Calculated properties

Within PET-OMAD-S (machine-learned potential), R8 Ge (biaxially strained by +1% in the (0001) plane) is found to have a strain energy of 1.502 meV per atom and a mean in-plane normal stress in the tension-positive convention of 1.173 GPa.

Within PBE, YAgGe (P-62m, hexagonal) (-3% axial strain along [11-20] at fixed cross-section) is found to have a strain energy of 9.158 meV per atom and a tension-positive uniaxial stress of -4.847 GPa.

Al$_3$P$_2$As (P3m1, trigonal) (-0.5% [0001] uniaxial strain) was studied in PBE, where its strain energy equals 0.236 meV per atom and its tension-positive uniaxial stress equals -0.715 GPa.

Within rVV10, IrCo$_3$Si$_4$ (R3, rhombohedral) (-1% [0001] uniaxial strain) is found to have a strain energy of 1.042 meV per atom and a tension-positive uniaxial stress of -2.869 GPa.

β-cristobalite SiO$_2$ (Fd-3m, cubic) (+2.4% [001] uniaxial strain) was studied in non-SCC DFTB (tight binding), where its strain energy equals 2.557 meV per atom and its tension-positive uniaxial stress equals 2.174 GPa.

Co2GeSi (P21) (+1% uniaxial strain along [100]) was studied in CHGNet 0.3.0+D3(BJ) (machine-learned potential), where its strain energy equals 0.414 meV per atom and its tension-positive uniaxial stress equals 1.159 GPa.

Within PET-OMAD-S (machine-learned potential), Ru$_2$Ir$_2$Cu$_3$Al$_7$ (P4mm, tetragonal) (biaxially strained by -1.2% in the (100) plane) is found to have a strain energy of 2.798 meV per atom and a mean in-plane normal stress in the tension-positive convention of -2.907 GPa.

Ba$_2$BiTaO$_6$ (R-3, rhombohedral) (under biaxial strain of +3% in the (10-10) plane, other dimensions fixed) was studied in CHGNet 0.3.0 (machine-learned potential), where its strain energy equals 19.93 meV per atom and its mean in-plane normal stress in the tension-positive convention equals 6.540 GPa.

Ti$_4$C$_3$ (R3m, rhombohedral) (-1% [0001] uniaxial strain) was studied in MACE-MPA-0 (machine-learned potential), where its strain energy equals 0.974 meV per atom and its tension-positive uniaxial stress equals -2.649 GPa.

Cd$_2$AsCl (P3m1, trigonal) (biaxially strained by +1% in the (0001) plane) was studied in optB86b-vdW, where its strain energy equals 1.244 meV per atom and its mean in-plane normal stress in the tension-positive convention equals 0.788 GPa.

WMoSe$_4$ (P-3m1, trigonal) (under biaxial strain of +4.5% in the (0001) plane, other dimensions fixed) was studied in PET-OMAD-S+D3(BJ) (machine-learned potential), where its strain energy equals 56.29 meV per atom and its mean in-plane normal stress in the tension-positive convention equals 9.731 GPa.

GeSi5 (Imm2) (+3.6% shear strain between [100] and [001]) was studied in PBEsol, where its strain energy equals 5.934 meV per atom and its shear stress σ$_s$ equals 2.571 GPa.

Zn2SSe (P3m1) (-1% biaxial strain in the (0001) plane) was studied in SevenNet-0 (machine-learned potential), where its strain energy equals 1.667 meV per atom and its mean in-plane normal stress in the tension-positive convention equals -1.227 GPa.

Within GFN1-xTB (tight binding), Sn$_5$Ge$_{11}$ (Pmm2, orthorhombic) (biaxially strained by +1.5% in the (010) plane) is found to have a strain energy of 3.999 meV per atom and a mean in-plane normal stress in the tension-positive convention of 1.568 GPa.

Within PBE, ScInO$_3$ (R32, rhombohedral) (biaxially strained by -4.5% in the (0001) plane) is found to have a strain energy of 53.00 meV per atom and a mean in-plane normal stress in the tension-positive convention of -15.32 GPa.

Within PBE, RbC$_8$ (P6/mmm, hexagonal) (biaxially strained by -1.5% in the (0001) plane) is found to have a strain energy of 12.15 meV per atom and a mean in-plane normal stress in the tension-positive convention of -9.608 GPa.

Within MACE-MPA-0 (machine-learned potential), Si2GeSn (P3m1) (+0.5% uniaxial strain along [0001]) is found to have a strain energy of 0.214 meV per atom and a tension-positive uniaxial stress of 0.556 GPa.

Within MACE-MPA-0 (machine-learned potential), Hf$_4$WC$_5$ (R-3m, rhombohedral) (biaxially strained by +0.5% in the (0001) plane) is found to have a strain energy of 1.127 meV per atom and a mean in-plane normal stress in the tension-positive convention of 2.981 GPa.

Within MACE-MPA-0 (machine-learned potential), Al2PAs (R3m) (+1% uniaxial strain along [0001], other dimensions held) is found to have a strain energy of 1.101 meV per atom and a tension-positive uniaxial stress of 1.598 GPa.

Ge$_2$Bi$_2$Te$_5$ (Cm, monoclinic) (-3% axial strain along [010] at fixed cross-section) was studied in PBEsol, where its strain energy equals 12.33 meV per atom and its tension-positive uniaxial stress equals -4.313 GPa.

SnSi$_2$O$_6$ (C2, monoclinic) (biaxially strained by -2.4% in the (100) plane) was studied in PBEsol, where its strain energy equals 3.336 meV per atom and its mean in-plane normal stress in the tension-positive convention equals -1.339 GPa.

anti-Ruddlesden-Popper Sr$_4$P$_2$O (under biaxial strain of +4.5% in the (001) plane, other dimensions fixed) was studied in PET-OMAD-S (machine-learned potential), where its strain energy equals 38.42 meV per atom and its mean in-plane normal stress in the tension-positive convention equals 4.756 GPa.

Ba$_2$SrTi$_3$O$_9$ (Cmmm, orthorhombic) (biaxially strained by -2% in the (001) plane) was studied in MACE-MPA-0 (machine-learned potential), where its strain energy equals 11.02 meV per atom and its mean in-plane normal stress in the tension-positive convention equals -7.159 GPa.

Within PBEsol, InGaN$_2$ (Cm, monoclinic) (biaxially strained by +2.4% in the (010) plane) is found to have a strain energy of 13.74 meV per atom and a mean in-plane normal stress in the tension-positive convention of 7.167 GPa.

Within PBEsol, In$_5$GaP$_6$ (P-4m2, tetragonal) (+2% [001] uniaxial strain) is found to have a strain energy of 1.743 meV per atom and a tension-positive uniaxial stress of 1.262 GPa.

BaSrTi$_2$O$_6$ (Cm, monoclinic) (biaxially strained by -1.5% in the (001) plane) was studied in MACE-MPA-0 (machine-learned potential), where its strain energy equals 2.271 meV per atom and its mean in-plane normal stress in the tension-positive convention equals -1.950 GPa.

Cd$_2$Zn$_2$S$_3$Se (P3m1, trigonal) (biaxially strained by +1.5% in the (0001) plane) was studied in PET-OMAD-S (machine-learned potential), where its strain energy equals 3.218 meV per atom and its mean in-plane normal stress in the tension-positive convention equals 1.481 GPa.

Within MACE-MPA-0 (machine-learned potential), Ruddlesden-Popper Sr$_2$HfO$_4$ (I4/mmm, tetragonal) (biaxially strained by +0.8% in the (100) plane) is found to have a strain energy of 1.701 meV per atom and a mean in-plane normal stress in the tension-positive convention of 2.160 GPa.

FePtNi2 (Pmma) (-2.4% uniaxial strain along [100]) was studied in EAM (force field), where its strain energy equals 3.387 meV per atom and its tension-positive uniaxial stress equals -4.079 GPa.

Within SevenNet-0 (machine-learned potential), CoFe$_2$O$_4$ (Fd-3m, cubic) (biaxially strained by +1.5% in the (001) plane) is found to have a strain energy of 2.241 meV per atom and a mean in-plane normal stress in the tension-positive convention of 2.119 GPa.

Within PET-OMat-S (machine-learned potential), Ti$_3$IrSi$_4$ (Pm, monoclinic) (-3% [001] uniaxial strain) is found to have a strain energy of 4.680 meV per atom and a tension-positive uniaxial stress of -3.559 GPa.

Within SevenNet-l3i5+D3(BJ) (machine-learned potential), rhombohedral LaAlO$_3$ (R-3c, rhombohedral) (+2% [0001] uniaxial strain) is found to have a strain energy of 4.515 meV per atom and a tension-positive uniaxial stress of 6.591 GPa.